Computed values

Al3Fe4Si(211) surface in I4/mmm
functional: r²SCAN
surface energy γ: 1.93 J m⁻²

Zn2SnGeN4 in Pc, (010) surface
functional: r²SCAN
surface energy γ: 1.74 J m⁻²

Zr2Co3Ga in P63/mmc, (10-13) surface
functional: r²SCAN
surface energy γ: 2.05 J m⁻²

Rb2GeP2(100) surface in Ibam
functional: r2SCAN+rVV10
surface energy γ: 0.34 J m⁻²

Co12Mn5Y2(01-11) surface in R-3m
functional: r²SCAN
surface energy γ: 1.91 J m⁻²

NbO5As(001) surface in P4/n
functional: r²SCAN
surface energy γ: 0.40 J m⁻²

Bi6Ca4O13(100) surface in Amm2
functional: r2SCAN+rVV10
surface energy γ: 0.66 J m⁻²

Zn2Ni4Y3(140) surface in Amm2, NM calculation
functional: r2SCAN+rVV10
surface energy γ: 1.58 J m⁻²